Task: estimate the transition-state theory on r2SCAN+rVV10 with RPBE's prefactor result for an isolated Mo adatom on Co(0001) whose top layer contains Pd at a fraction of 1/4 (remark: not checked against measurements; functionals disagree on its spin; the added element's arrangement is assumed; the prefactor is assumed, and may be tenfold off).
Answer: rate per path of exchange with a surface atom (25 °C) 7.5e-09 s⁻¹, rate per path of exchange with a surface atom (100 °C) 0.00013 s⁻¹, rate per path of exchange with a surface atom (250 °C) 8.4 s⁻¹ and rate per path of exchange with a surface atom (400 °C) 4000 s⁻¹

Task: estimate the rev-vdW-DF2//r2SCAN+rVV10 result for tetrakis(ethylmethylamido)hafnium adsorbed on a full inhibitor layer of acetylacetone (enol) (bound by Hacac → C5H7O2* + ½ H2; 2.5 per nm²) on bare Ru(0001) slab (surface cell area 1.57 nm²) (remark: not checked against measurements).
Answer: molecular adsorption energy (negative if bound) -0.99 eV

Task: estimate the LAK with a full core hole on r2SCAN geometries result for an O atom (neighbours Ga at 1.87 Å (which has 4 O), Zn at 1.89 Å (4 O), Zn at 1.96 Å (4 O); 2.54 Å from the defect) at an O vacancy (charge 0; the missing O was bonded to 1 In and 3 Zn; nearest metals In at 1.6 Å, Zn at 1.8 Å, Zn at 2.2 Å, Zn at 2.6 Å and In at 3.2 Å) in amorphous InGaZnO4 (remark: such values missed their lab check; a learned potential made the glass).
Answer: shift of the onset of the O K-edge absorption (relative to the same atom without the defect) 0.20 eV and shift of the centroid of the O K-edge absorption (relative to the same atom without the defect) 0.14 eV

Q: What does PBEsol on HSE06 geometries give for C on Si's site next to P on Si's site in β-Si3N4 [P63/m] (charge 0, spin 1/2, about C1 symmetry, nucleus: Si with 4 N at 1.72 to 1.76 Å, 2.73 Å from the atom with the most spin)?
A: The net spin on the atom (in its Voronoi cell) is 0.015 electrons.

Task: estimate the r2SCAN+rVV10//rev-vdW-DF2 result for the reaction Al(CH3CH(CH2)CH3)2(acac)* → Al(CH3CH(CH2)CH3)2* + acac* on Al-terminated RuAl(100) (acac: acetylacetonate) (remark: the same calculation in rev-vdW-DF2 missed its lab check; a lower path, on which other bonds change too, may exist; a much lower path may exist; no saddle, and the path may rise further).
Answer: energy of the proposed path's top above the adsorbed reactant 2.97 eV and energy of the proposed path's top relative to the gas-phase reactant 0.06 eV

Task: estimate the r2SCAN ΔSCF on HSE06 geometries result for a Zr atom (bonded to 7 O at 2.03 to 2.26 Å; 5.4 Å from the defect's centre; 6.3 Å into the orthorhombic Hf0.5Zr0.5O2 from the interface) at interstitial H (charge +1; 2.2 Å into the orthorhombic Hf0.5Zr0.5O2 from the interface) in a stack of orthorhombic Hf0.5Zr0.5O2(100) on amorphous SiO2 (remark: atoms' shifts narrowly missed their lab check; one small model of the interface; the alloy is an ordered stand-in).
Answer: core-level Zr 3d binding-energy shift (relative to the mean line inside the orthorhombic Hf0.5Zr0.5O2 without the defect) 0.14 eV

Task: estimate the r2SCAN result for substitutional silicon on the zirconium site (Si_Zr) in orthorhombic ZrO2 [Pca2_1].
Answer: distance from the Si atom to its nearest neighbour, O (charge 0) 1.74 Å, displacement of the Si atom from the lattice site (charge 0) 0.27 Å, distance from the Si atom to its nearest neighbour, O (charge -1) 1.69 Å, displacement of the Si atom from the lattice site (charge -1) 0.59 Å, distance from the Si atom to its nearest neighbour, O (charge -2) 1.75 Å and displacement of the Si atom from the lattice site (charge -2) 0.51 Å

Q: What does harmonic transition-state theory on r2SCAN+rVV10//rev-vdW-DF2 give for the reaction SiBr3Cl* → SiBr2Cl* + Br* on Si-terminated ZrSi2(021) (axes c < a < b) (remark: the same calculation in rev-vdW-DF2 missed its lab check on barriers)?
A: The log10 of the forward rate constant in s⁻¹ (200 °C) is 9.8, the log10 of the forward rate constant in s⁻¹ (300 °C) is 10.3, the log10 of the forward rate constant in s⁻¹ (400 °C) is 10.7, the log10 of the backward rate constant in s⁻¹ (300 °C, per site at unit coverages) is -7.1 and the log10 of the reaction probability per collision from the gas (300 °C) is -2.8.